Computed values

formula, system, functional, remark, result
reaction Hf(CH3)2Cp2* → Hf(cyclo[CCHCHCHCH])(CH3)2(Cp)* + H* on Si-terminated HfSi(210) (axes b < c < a), -, RPBE//rev-vdW-DF2, "this method puts whole depositions too far uphill; an adsorbate's ring lies on the surface, and has nearly left its metal", energy of reaction with all species adsorbed separately 0.71 eV
Na2Si2O5 in the amorphous state, "reaction Na-O + NH3 → Na-NH2 + H-O of one molecule with one Na-O bond, arithmetic mean across 3 typical bonds", r2SCAN+rVV10, this method missed its lab check on reaction energies; a learned potential made the glass; the search is unsure in glasses with a metal; many such bonds gave no path; at some sites the attacked bond doesn't fully break; at some sites it includes a lasting rearrangement of the glass, product-state energy with the free molecule plus empty glass as the zero of energy (negative = more stable) 1.46 eV
the reaction HCOOH* → HCO* + OH* on Rh(211) precovered with 1.7 (EtCp) per nm², 1.78 nm² cell, r2SCAN+rVV10//rev-vdW-DF2, not checked against measurements; the slab's lower magnetic state isn't used, energy of reaction with all species adsorbed separately -0.67 eV
"SiH3CH3* → SiH2CH3* + H* on CoSi2(111), Si-terminated, 5.4 CH3 nm⁻² precoverage", in-plane cell area 1.12 nm², rev-vdW-DF2, not checked against measurements; the surface itself rearranges, energy of reaction with all species adsorbed separately -0.93 eV
SiCl3N(CH3)2* → SiCl2N(CH3)2* + Cl* on Si/Ti-terminated Ti5Si3(0001), -, RPBE//rev-vdW-DF2, not checked against measurements; the program warned about an electronic state, energy of reaction with all species adsorbed separately -3.56 eV
Al(CH3)2BrCl* + ZrBr3* → Zr(CH3)Br3* + Al(CH3)BrCl* on the Al-terminated (110) surface of D0₂₃ ZrAl3, -, r2SCAN+rVV10//rev-vdW-DF2, this method puts whole depositions too far uphill, energy of reaction with all species adsorbed separately -1.04 eV
decomposition of SiH3CH3* to SiH2CH3* + H* over silicon-terminated tetragonal MoSi2(112) with preadsorbed iodine (5.6 atoms/nm²), in-plane cell area 1.24 nm², optB88-vdW//rev-vdW-DF2, "not checked against measurements; the surface itself rearranges; the layer rearranges into a higher form than its reference, and a lower one may exist; the search may have missed a lower arrangement of the layer", energy of reaction with all species adsorbed separately 0.34 eV
Ta(CH3OH)(CH3O)3(NH)* dissociation into Ta(CH3O)3(NH)* + CH3OH* on the nitrogen-terminated (10-11) surface of ε-TaN, -, RPBE//rev-vdW-DF2, this method puts whole depositions too far uphill, energy of reaction with all species adsorbed separately -0.96 eV